{"compound": "C54 TiSi2(001) with a flat, clean surface", "system": "primitive surface cell, with a the shortest axis and c the longest", "method": "r²SCAN", "remark": "not checked against measurements; the bare face reconstructs in a wider cell", "probability of electron reflection into another band": 0.12}
{"compound": "pristine Si-terminated (001) surface of C11b WSi2", "system": "cut with its top layer 1.32 Å above the next (Si) layer, primitive surface cell", "method": "r²SCAN", "remark": "not checked against measurements", "probability of electron reflection into another band": 0.00}
{"compound": "bcc Mo(110) with an ordered adlayer of one H atom per primitive surface cell", "system": "primitive surface cell", "method": "r²SCAN", "remark": "not checked against measurements; the layer's order was imposed; the layer has no moiré or disorder to scatter from", "probability of electron reflection into another band": 0.04}
{"compound": "CsCl-type NiAl(110) with an ordered adlayer of one O atom per primitive surface cell", "system": "primitive surface cell", "method": "r²SCAN", "remark": "not checked against measurements; the layer's order was imposed; the layer has no moiré or disorder to scatter from", "probability of electron reflection into another band": 0.08}
{"compound": "pristine Si-terminated (100) surface of MnP-type RhSi", "system": "cut with its top layer 0.73 Å above the next (Si) layer, primitive surface cell", "method": "r²SCAN", "remark": "not checked against measurements", "probability of electron reflection into another band": 0.01}
{"compound": "clean, atomically flat CsCl-type ScAl(110) surface", "system": "primitive surface cell", "method": "r²SCAN", "remark": "not checked against measurements; the bare face reconstructs in a wider cell", "probability of electron reflection into another band": 0.00}
{"compound": "Co-terminated fluorite CoSi2(100) with a flat, clean surface", "system": "primitive surface cell", "method": "r²SCAN", "remark": "not checked against measurements", "probability of electron reflection into another band": 0.33}
{"compound": "CsCl-type RuAl(110) with an ordered adlayer of one H atom per primitive surface cell", "system": "primitive surface cell", "method": "r²SCAN", "remark": "not checked against measurements; the layer's order was imposed; the layer has no moiré or disorder to scatter from", "probability of electron reflection into another band": 0.29}